Calculated properties

Within DFT-r2SCAN, O in an interstitial site at the commensurate NiAl(110)/3C-SiC(111) interface with Si termination on the SiC side (most stable site, solute coverage 1 atom per 1.16 nm², 10:14 coincidence cell, 10.9° rotation, SiC strained 1.4% and -0.6%) (remark: an idealized interface, with no sites tried inside the SiC) is found to have a shortest O-Si distance from the solute of 1.68 Å, a shortest O-Al distance from the solute of 1.85 Å, a shortest O-Ni distance from the solute of 2.08 Å, a Bader charge of the O solute of -1.75 e, a Hirshfeld magnetic moment of the O solute of 0.00 μB and a Voronoi volume of the O solute of 9.6 Å³.
Within DFT-r2SCAN, interstitial O at the coincidence interface of tetragonal MoSi2(110) with N-terminated TiN(111) (most stable site, solute coverage 1 atom per 0.71 nm², 4:9 coincidence cell, 0.1° rotation, TiN strained 0.9% and 0.6%) (remark: an idealized interface, with no sites tried inside the TiN) is found to have a shortest O-Si distance from the solute of 1.78 Å, a shortest O-Mo distance from the solute of 2.15 Å, a Bader charge of the O solute of -1.55 e and a Voronoi volume of the O solute of 10.3 Å³.
Within DFT-r2SCAN, interstitial O at the (103)[010] symmetric tilt grain boundary in C11b WSi2 (most stable site, one solute atom per 1.00 nm²) is found to have a shortest O-Si distance from the solute of 1.67 Å, a shortest O-W distance from the solute of 2.05 Å, a Bader charge of the O solute of -1.75 e and a Voronoi volume of the O solute of 9.3 Å³.
Within DFT-r2SCAN, interstitial O at the Si-terminated CoSi2(111)/Si-terminated 3C-SiC(111) coincidence interface (most stable site, solute coverage 1 atom per 1.10 nm², 9:13 coincidence cell, 13.9° rotation, SiC strained 1.5% and 1.5%) (remark: an idealized interface, with no sites tried inside the SiC) is found to have a shortest O-Si distance from the solute of 1.63 Å, a shortest O-Co distance from the solute of 2.01 Å, a Bader charge of the O solute of -1.66 e, a Hirshfeld magnetic moment of the O solute of 0.00 μB and a Voronoi volume of the O solute of 11.6 Å³.